Computed values

| compound | theory | remark | ΔrE for separately adsorbed species [eV] |
|---|---|---|---|
| elementary step cyclo[CH2CH2CHCHCH]* → c-C5H6* + H* on the silicon-terminated CoSi2(111) surface | optB88-vdW//rev-vdW-DF2 | not checked against measurements | 0.17 |